Within CCSD(T) embedded in RPA+, V_La migration in hexagonal La2O3 (q = -3) (remark: not checked against measurements) is found to have an E_mig for a single NN jump of 3.77 Å of 2.14 eV. Rb2PtI6(111) surface in Fm-3m (RbI3-terminated, with Pt beneath) was studied in r2SCAN+rVV10, where its E_surf equals 0.1 J/m^2. Hafnium diffusing interstitially in zinc-blende BAs (q = +2) was studied in HSE06 (remark: r2SCAN's value in the smaller cell, where this and the later corrections are taken, differs from the larger cell's by 0.24 eV; this method missed its lab check), where its migration energy for three-dimensional diffusion equals 2.42 eV. Within r2SCAN with HSE06 band edges, La on Sr's site in SrSn(PO4)2 in C2/c (in the growth that favours it most) (remark: further charges may be stable) is found to have a defect formation energy at the valence band maximum (q = +1) of -2.93 eV. LaCF(010) surface in C2/m (LaCF-terminated, with LaCF beneath) was studied in r2SCAN, where its Δz of surface La (positive away from the slab center) equals -0.26 angstrom, its Δz of surface C (positive away from the slab center) equals 0.01 angstrom and its Δz of surface F (positive away from the slab center) equals -0.01 angstrom. Within r2SCAN, TiGe2O6 in C2/c is found to have a computed bandgap energy of 3.8 eV. Within r2SCAN with HSE06 band edges, niobium replacing zirconium in Ca2ZrO4 in Pbam is found to have a photoluminescence linewidth at 300 K for recombination of a valence-band hole with the defect in charge state 0 of 0.72 eV. Within r2SCAN+U, Zn2MnTa2O8(110) surface in C2/c (terminated by Zn (out of ZnO), with O, O (out of ZnO) and Mn beneath, from the bulk band edges) is found to have an IP of 5.7 eV. Within HSE06, LaF3(10-11) surface in P63/mmc (F-terminated, with 2 F beneath, from the bulk band edges) is found to have a conduction band minimum below the vacuum level of 0.2 eV. Ga on Si's site next to Zr on Si's site in alpha-quartz SiO2 in P3221 was studied in HSE06 (remark: the host may rearrange around Ga_Si–Zr_Si(+1); shallow levels aren't counted), where its highest stable charge state q_max equals 1 e. Within r2SCAN with HSE06 band edges, an oxygen monovacancy in scheelite CaWO4 (Δμ at the growth limit of lowest defect ΔHf) (remark: further charges may be stable) is found to have a defect formation energy at the valence band maximum (q = +2) of -3.84 eV, a defect formation energy at the valence band maximum (q = +1) of -1.43 eV and a defect formation energy at the valence band maximum (q = 0) of 2.20 eV. Sulfur replacing chlorine in Ca3AsCl3 in Pm-3m (Δμ at the growth limit of lowest defect ΔHf) was studied in r2SCAN+rVV10 with HSE06 band edges (remark: further charges may be stable), where its defect formation energy at the valence band maximum (q = 0) equals 1.75 eV and its defect formation energy at the valence band maximum (q = -1) equals 2.15 eV.